Simulation summary

We ran PBEsol on monoclinic Cu2ZnGeTe3S [Cm] (+2.4% uniaxial strain parallel to [010]) and found that its lowest ω_opt(Γ) (< 0 if imaginary) is 55.65 cm^-1.
When Cu2Ga3 [P-3m1] is calculated with PBEsol, the lowest ω_opt(Γ) (< 0 if imaginary) is 88.81 cm^-1.
When tetragonal sodium aluminate [I-42d] (in the NaGaO2 lattice) is calculated with HISS, the lowest ω_opt(Γ) (< 0 if imaginary) is 112.5 cm^-1.
We ran MACE-MPA-0 (machine-learned potential) on cubic MgScIrGe [F-43m] and found that its lowest ω_opt(Γ) (< 0 if imaginary) is 106.5 cm^-1.